DFT results

We ran r2SCAN+U on CuSr₂AtO₆ in I4/m, tetragonal and found that its Cu 3d orbital occupancy per atom is 9.2, its occupied Cu 3d band centre relative to EF is -3.96 eV, its At 6p orbital occupancy per atom is 1.8, its occupied At 6p band centre relative to EF is -6.66 eV, its O 2p orbital occupancy per atom is 5.1 and its occupied O 2p band centre relative to EF is -3.11 eV.

We ran r2SCAN on Pt₂Nb₅Ti in P4̄m2, tetragonal and found that its Ti 3d orbital occupancy per atom is 2.8, its occupied Ti 3d band centre relative to EF is -1.76 eV, its Nb 4d orbital occupancy per atom is 4.3, its occupied Nb 4d band centre relative to EF is -2.31 eV, its Pt 5d orbital occupancy per atom is 8.7 and its occupied Pt 5d band centre relative to EF is -4.42 eV.

When CrHg₂Cs₂Br₄ in I4/mmm, tetragonal is calculated with r2SCAN+rVV10, the Cs 5p orbital occupancy per atom is 6.0, the mean energy of the filled cesium 5p states measured from the valence band edge is -8.64 eV, the Hg 5d orbital occupancy per atom is 10, the mean energy of the filled mercury 5d states measured from the valence band edge is -6.25 eV, the Cr 3d orbital occupancy per atom is 4.7 and the mean energy of the filled chromium 3d states measured from the valence band edge is -2.02 eV.

When GaZn₂RhCa in Imm2, orthorhombic is calculated with r2SCAN, the Ga 4p orbital occupancy per atom is 3.0 and the occupied Ga 4p band centre relative to EF is -2.65 eV.

We ran r2SCAN on CeLaAsO₂ in I4mm, tetragonal and found that its La 5d orbital occupancy per atom is 1.4, its mean energy of the filled lanthanum 5d states measured from the valence band edge is -3.77 eV, its La 4f orbital occupancy per atom is 0.2, its mean energy of the filled lanthanum 4f states measured from the valence band edge is -2.99 eV, its Ce 5d orbital occupancy per atom is 1.6 and its mean energy of the filled cerium 5d states measured from the valence band edge is -4.03 eV.

We ran r2SCAN+rVV10 on Ba7AgBi2O2 in I4/mmm and found that its Bi 6p orbital occupancy per atom is 4.8, its occupied Bi 6p band centre relative to EF is -2.12 eV, its O 2p orbital occupancy per atom is 5.3 and its occupied O 2p band centre relative to EF is -4.08 eV.

When In₃Au₂PtY₂Gd in Amm2, orthorhombic is calculated with r2SCAN, the Gd 5d orbital occupancy per atom is 2.2, the occupied Gd 5d band centre relative to EF is -2.52 eV, the Gd 4f orbital occupancy per atom is 7.1, the occupied Gd 4f band centre relative to EF is -5.58 eV, the Y 4d orbital occupancy per atom is 2.1 and the occupied Y 4d band centre relative to EF is -2.47 eV.

When SnPtMg₂La in I4mm, tetragonal is calculated with r2SCAN, the Sn 5s orbital occupancy per atom is 1.5, the occupied Sn 5s band centre relative to EF is -7.34 eV, the Sn 5p orbital occupancy per atom is 3.6 and the occupied Sn 5p band centre relative to EF is -1.99 eV.